Calculated properties

* HCO* dissociation to CH* + O* on C/Rh(111) with 4.0 C atoms/nm², periodic surface cell of 1.01 square nanometres: optB88-vdW//rev-vdW-DF2 (remark: the same calculation in rev-vdW-DF2 missed its lab check on clean surfaces' barriers; the layer rearranges into a higher form than its reference, and a lower one may exist) barrier height from the adsorbed reactant to the transition state 1.57 eV, Ea,rev (from separately adsorbed products) 1.54 eV, coverage-induced shift of the transition-state energy from its clean-surface value, both relative to the gas phase 0.46 eV
* the gas-phase reaction SiH3(NC4H8) → SiH2 + pyrrolidine, NC4H8: pyrrolidino: PBE0-D3(BJ) magnitude of the imaginary frequency at the transition state 1534 1/cm, Si···H separation in the TS structure for the bond undergoing scission 1.606 angstrom, Si···N separation in the TS structure for the bond undergoing scission 1.863 angstrom, dTS(N-H), forming bond 1.399 angstrom